Calculated properties

crystal  space group  system  functional  remark  result
atomic S on the Rh(100) surface  -  1.7 S atoms/nm², most stable site  BEEF-vdW on rescaled rev-vdW-DF2 geometries  the same calculation in rev-vdW-DF2 missed its lab check on pure metals  binding energy of S on the surface with respect to gaseous H$_2$S − H$_2$ (negative when exothermic) -2.57 eV
alpha-cristobalite SiO$_2$ (101) surface carrying 4.9 × 10¹⁴ single silanols/cm²  -  band of the C-C stretch of CH3 bonded to C (mixed with the C-C stretch of CH bonded to two C and Ru; the higher in wavenumber of 2 such; one mode per cell) at the reacting site after the step O-H* + Ru(EtCp)(dmpd) → O-Ru(dmpd)* + EtCpH (dmpd = 2,4-dimethylpentadienyl), 1.6 nm² per periodic cell  PBEsol  the product may have lower forms  mean length of the bonds involved in the stretch 1.500 Å
MoSi2  I4/mmm  Rh migration by the vacancy mechanism, on Mo's site, paired with a vacancy of Mo, rich limits set by the pure elements or spontaneous vacancies, ignoring other compounds  optB86b-vdW on r2SCAN geometries  the same calculation in r2SCAN missed its lab check; may not be converged with the cell's size; an upper bound; diffusion in real samples may be far faster  Q with thermal equilibrium vacancies (Mo-rich limit) 9.12 eV; Q with thermal equilibrium vacancies (Si-rich limit) 7.74 eV
m-phase HfO$_2$(001) on an amorphous SiO$_2$ layer  -  Hf atom (bonded to 6 O at 2.02 to 2.24 Å; 2.1 Å from the defect's centre; 4.0 Å into the monoclinic HfO2 from the interface) at an O vacancy (charge -1; spin moment 1 μB; 2.5 Å into the monoclinic HfO2 from the interface) in a stack  HSE06  one small model of the interface  ground-state IAO charge of Hf 1.20 e
hydroxylated monoclinic HfO$_2$ (-111) facet with 2.3 terminal OH and 2.3 μ-OH groups per nm²  -  C atom (bonded to 3 H and N; one of 3 alike) of intact adsorbed Hf(NEtMe)4, at a coverage of 0.76/nm²  PBEsol ΔSCF on r2SCAN+rVV10 geometries  not checked against measurements  C 1s core-level shift (CLS) vs. C bonded to 3 H and N in gas-phase TEMAH, averaged over 4 such atoms -0.54 eV
the second transition state in the aqueous cleavage of the Si-O bond of Si(CF3)(OH)2-OSiH3 (a cluster model of a low-k film or a silane's monolayer) by HF with H3O⁺  -  3 further explicit waters, etchant at 1 mol/L, its parts already together, associative path; at this point: H transfer  B3LYP-D4/C-PCM  -  interatomic distance r(Si-O) for the bond to the departing group 1.814 Å; magnitude of the unstable-mode frequency 496 cm⁻¹
a free-standing (111) film of 6 cation layers cut from polar orthorhombic (Pca21) ZrO2  -  polar axis c, with 1 × (OH⁻ added on the positive face and H⁺ added on the negative face), doped with 1 Si for Zr per 46 Å² cell, dopants in the outermost cation layer at the polarization's positive face  r2SCAN+rVV10  not checked against measurements  mean change on doping in the bond vectors of cation layer 1, counted from the polarization's positive face 0.74 Å; mean change on doping in the bond vectors of cation layer 2, counted from the polarization's positive face 0.20 Å; mean change on doping in the bond vectors of cation layer 3, counted from the polarization's positive face 0.06 Å; mean change on doping in the bond vectors of cation layer 4, counted from the polarization's positive face 0.02 Å; mean change on doping in the bond vectors of cation layer 5, counted from the polarization's positive face 0.01 Å; mean change on doping in the bond vectors of cation layer 6, counted from the polarization's positive face 0.00 Å
germanium (100)-(2×1) with a single chlorine on each dimer atom  -  etch step (*Ge)2(*GeCl)GeCl + Br(g) → (*Ge)2GeBrCl + *GeCl• (Br• breaking the Ge-Ge dimer bond), 1.28 nm² slab cell  RPBE//r2SCAN+rVV10  not checked against measurements; without the halogen atom's spin-orbit coupling  adsorption energy before reaction (negative if bound) 0.28 eV; reaction energy relative to the separated reactants -0.45 eV
H$_2$O$_2$ on iridium(111) with a Me-amd precoverage of 2.5 per nm²  -  1.61 nm² cell, Me-amd: N,N'-dimethylacetamidinate  r2SCAN+rVV10//rev-vdW-DF2  the same calculation in rev-vdW-DF2 missed its lab check on clean surfaces; the clean surface's cell may differ in width; it binds differently on the clean surface  coverage-induced change in adsorption energy from the clean surface (positive if weaker) -0.10 eV
aqueous-phase B–O bond breaking in the B(OH)F-OSi(OH)$_3$ borosilicate-glass cluster model by anionic HF$_2$⁻ with NH$_4$⁺  -  3 extra explicit H2O, [preassociated etchant] = 1 M, associative alternative to the lowest-energy path found  PBE0-D3(BJ)/SMD//B3LYP-D4  this method missed its lab check  Δ‡G at 25 °C (greatest increase from the reactants or any preceding local minimum) 54.5 kJ/mol
cubic Y2O3  Ia-3  Ge on Y's site next to a vacancy of O, charge +1, on the Y site with 6 O at 2.25 to 2.33 Å, atom: O with 1 Ge at 1.92 Å and 3 Y at 2.34 to 2.41 Å, 1.9 Å from the defect  PBEsol ΔSCF on r2SCAN geometries  such values missed their lab check  O 1s core-level shift relative to the perfect crystal 0.53 eV
indium gallium oxide (amorphous, 2 In per 1 Ga)  -  O atom (bonded to 2 In and 1 Ga; 3.87 Å from the defect) at an O vacancy (charge +2; the missing O was bonded to 4 In; nearest metals In at 2.3 Å, In at 2.3 Å, In at 2.5 Å, In at 2.7 Å and Ga at 3.8 Å)  r2SCAN  not checked against measurements; a learned potential made the glass; without the cell's charged background, about 0.2 eV higher per unit of positive charge; with the core hole its sign may differ  O 1s binding energy shift without final-state effects, relative to the O average in the defect-free film 0.23 eV; initial-state O 1s core-level shift (CLS) from the same atom's binding energy in the pristine structure 0.52 eV
a single Ni adatom at a close-packed step of Nb(110)  -  -  PBEsol  the same calculation in r2SCAN+rVV10 missed its lab check on metal adatoms  adatom adsorption energy at the lower step edge, referenced to the isolated atom (negative if bound) -5.732 eV
amorphous In-Ga-Zn-O (In:Ga:Zn = 2:1:3)  -  O atom (neighbours Zn at 1.94 Å (which has 4 O), In at 2.04 Å (5 O), In at 2.05 Å (5 O); 3.08 Å from the defect) at an O vacancy (charge 0; the missing O was bonded to 2 In and 1 Zn; nearest metals Zn at 1.7 Å, In at 1.9 Å, In at 2.1 Å, In at 3.3 Å and Zn at 3.5 Å)  r2SCAN with half a core hole  such values missed their lab check; a learned potential made the glass; it may ionize in a larger cell  E$_{onset}$(with defect) − E$_{onset}$(without defect) for the same atom's O K-edge absorption -0.37 eV; O K-edge NEXAFS centroid shift referenced to the same atom without the defect -0.05 eV
gaseous ZnMe(NiPr2)  -  name: (diisopropylamido)(methyl)zinc  binary-encounter-Bethe (BEB) theory on Hartree-Fock orbitals with an ωB97M-V threshold  this method missed its lab check  maximum total ionisation cross section by electron impact 23.8 Å²
extra oxygen atom in an interstitial position near the Al$_2$O$_3$/SiC(0001) boundary (4H polytype)  -  0.4 Å into the amorphous Al2O3 from interface 2, the C face, (000-1), of 4H-SiC against Al2O3, bonded to 1 C + 2 Si at charge +2, bonded to 1 Al + 1 C at charge -2  HSE06  one site in one model; a metastable level; its depth differs with its charge; this method missed its lab check; includes rebonding  optical transition level for charge +2 → +1 above E$_V$ of 4H-SiC 2.40 eV; reorganization energy in the final charge state, q = +2 → +1 1.55 eV; ΔQ (+2/+1) 7.1 amu^½ Å